Computed values

Formula & Space group & Case & Method & Remark & Result \\
\hline
orthorhombic FeMnPtNi & Pmmm, orthorhombic & +1% biaxial strain in the (001) plane & MACE-MPA-0 (machine-learned potential) & - & energy relative to the unstrained cell 1.362 meV/atom; mean in-plane stress, positive in tension 1.670 GPa \\
monoclinic AlGa5P6 & Cm, monoclinic & +2% biaxial strain in the (100) plane & GGA-PBE & - & energy relative to the unstrained cell 8.754 meV/atom; mean in-plane stress, positive in tension 3.374 GPa \\
BiSb3Te6 & Cm & +2% biaxial strain in the (001) plane, other dimensions held & PBE+D3(BJ) & - & energy relative to the unstrained cell 5.961 meV/atom; mean in-plane stress, positive in tension 1.430 GPa \\
tetragonal MgZnTe2 & P-4m2, tetragonal & +1% biaxial strain in the (001) plane & GGA-PBE & - & energy relative to the unstrained cell 0.835 meV/atom; mean in-plane stress, positive in tension 0.459 GPa \\
tetragonal silver indium selenide (AgInSe2) & P4/nmm, tetragonal & +3% biaxial strain in the (001) plane & GGA-PBEsol & doubtful & energy relative to the unstrained cell 9.372 meV/atom \\
ilmenite-type MnNiO3 & R-3 & -1.6% biaxial strain in the (11-20) plane & MACE-MPA-0+D3(BJ) (machine-learned potential) & - & energy relative to the unstrained cell 5.468 meV/atom; mean in-plane stress, positive in tension -5.647 GPa \\
monoclinic cobalt tantalate (CoTa2O6) & C2/m, monoclinic & -1.6% biaxial strain in the (001) plane & CHGNet 0.3.0 (machine-learned potential) & - & energy relative to the unstrained cell 4.042 meV/atom; mean in-plane stress, positive in tension -3.147 GPa \\
RuO4 & C2/c & -1.5% biaxial strain in the (100) plane & PET-MAD-S 1.6+D3(BJ) (machine-learned potential) & - & energy relative to the unstrained cell 0.509 meV/atom; mean in-plane stress, positive in tension -0.348 GPa \\